DFT results

formula  space group  functional  calculated smallest direct gap [eV]
ZnNaTeH  No. 166  HSE06 hybrid DFT  3.233